DFT results

β-Sn3N4, (0001) surface plane, 8.6 Å thick / r2SCAN+rVV10 / theoretical minimum direct band gap: 0.298 eV [observed: bulk Sn3N4 (γ, spinel, Fd-3m): band gap = 1.6 eV (direct, approximate)]
D022 VPt3, (100) surface plane, 7.7 Å thick / GGA-PBE / total magnetic moment per atom: 0.20 μB per atom
Fe2CoPt in Immm, (010) surface plane, 6.4 Å thick / r2SCAN meta-GGA (remark: doubtful: it includes the strain energy of another functional's geometry) / E_surf: 2.10 J m⁻²
ε-Ag3Sn in Pmmn, neutral silver on the tin site (Ag_Sn), 32 atoms per supercell / GGA-PBE / average outward breathing displacement of the defect's nearest neighbours: -0.044 Å / largest host-atom relaxation distance: 0.060 Å
3C-SiC, (110) surface plane, 7.7 Å slab, dangling bonds saturated with H / PBE+D3(BJ) (remark: doubtful: it includes the strain energy of another functional's geometry) / surface energy γ relative to the bulk crystal and gas-phase H2: 0.233 J m⁻²
ordered Hf0.5Zr0.5Se2, 2D sheet / GGA-PBEsol / IP: 5.50 eV
InGaPAs in R3m, neutral hydrogen interstitial defect (H_i), (0001) biaxial strain ε = -0.75% (indexed on the ordered crystal's axes), 28 atoms per cell, elemental reference states / PET-OMat-S (machine-learned potential) / defect formation enthalpy ΔH_f: 1.09 eV
WMoS2Se2 in P3m1, neutral tungsten on the molybdenum site (W_Mo), vs. pure elements, 24 atoms/cell / DFT-LDA (remark: doubtful: it includes the strain energy of another functional's geometry) / defect formation enthalpy ΔH_f: 0.26 eV